According to BEEF-vdW, AgCo₄Ni₃ [P3m1] ((0001) in-plane biaxial strain of -2.25%) has a mean atomic volume of 11.6 A^3/atom. According to DFT-HSE06, In3Al4P4As3 [R3m] (at 6 GPa) has a mean atomic volume of 22.0 A^3/atom. According to DFT-PBEsol, YAuZn [Pnma] has a mean atomic volume of 19.7 A^3/atom. According to DFT-PBEsol, Mg2PbZnTe4 [Pm] (+1.5% uniaxial strain along [100]) has a mean atomic volume of 33.1 A^3/atom. At the DFT-r2SCAN level, HfPd₄Ga₃ [R3̄m] shows a mean atomic volume of 15.4 A^3/atom. At the SCAN+rVV10 level, Ni2Al3 [I4/mmm] shows a mean atomic volume of 12.3 A^3/atom. According to PET-OMat-S (machine-learned potential), Al₆VCrMn₈ [I4/mmm] has a mean atomic volume of 12.4 A^3/atom. At the DFT-r2SCAN level, V₂Ru [I4/mmm] shows a mean atomic volume of 13.2 A^3/atom.